First-principles data

Within rev-vdW-DF2, Ru(CO)3 adsorbed on the Ru (10-15) facet is found to have a minimum Ru-Ru bond length between adsorbate and surface of 2.70 Å, a closest C(ads)–Ru(surf) contact of 2.07 Å, a closest O(ads)–Ru(surf) contact of 2.38 Å, a d_max(Ru-C) within the adsorbate of 1.99 Å and a d_max(C-O) within the adsorbate of 1.22 Å.